Simulation summary

- amorphous Y2Si2O7, reaction Y-O + NH3 → Y-NH2 + H-O of one molecule with one Y-O bond, at one 2.39 Å bond picked for a low transition state, with the attacked Y bonded to 8 O, and the leaving O to 1 Si and 2 Y at angles of 92° and 112° to the bond, with the molecule beside it, before it reacts: r2SCAN+rVV10 (remark: a learned potential made the glass; other bonds change too) interatomic distance from the attacked Y center to the leaving-group O 2.81 Å, d(Y–N) between the attacked atom and the N from the molecule 2.51 Å, distance of the transferred hydrogen atom from the molecule's nitrogen atom 1.02 Å, d(O_leaving–H_transferred) 2.01 Å